Relaxed structures from a DFT study of an ordered alloy with Si on 1 of 8 N sites in GaN (P63mc); wurtzite structure, neutral Ga8N7Si cell of symmetry P3m1, in tension along [0001]

They can include metastable forms, forms that only their symmetry keeps from distorting, and reference structures, such as a clean host or a free molecule. Many lattices were held, and may come from another functional.

The crystal with its guest (Ga8N7Si), relaxed in r2SCAN with the lattice free:
{"group": "Cm", "cell": {"a": 11.328, "b": 6.543, "c": 5.415, "beta": 90.01}, "sites": [["Ga", "2a", 0.15, 0.5, 0.4823], ["Ga", "2a", 0.1667, 0, 0.4906], ["Ga", "2a", 0.3332, 0, 0.9911], ["Ga", "2a", 0.3333, 0.5, 0.0653], ["Ga", "4b", 0.0834, 0.2498, 0.9911], ["Ga", "4b", 0.4249, 0.225, 0.4823], ["N", "2a", 0.158, 0.5, 0.1256], ["N", "2a", 0.1666, 0, 0.1174], ["N", "2a", 0.3315, 0, 0.6224], ["N", "4b", 0.0843, 0.2473, 0.6224], ["N", "4b", 0.421, 0.2369, 0.1256], ["Si", "2a", 0.3334, 0.5, 0.6466]]}
